{"compound": "zinc-blende-type ZnO alloyed with Mg at a cation fraction of 50%", "system": "zero stress, one Zn24Mg24O48 special quasirandom structure (SQS)", "method": "r2SCAN+rVV10", "effective number of nearest neighbors of Zn": 4.0, "average first-shell bond length of Zn [Å]": 1.973, "effective number of nearest neighbors of Mg": 4.0, "average first-shell bond length of Mg [Å]": 1.962, "effective number of nearest neighbors of O": 4.0, "average first-shell bond length of O [Å]": 1.967}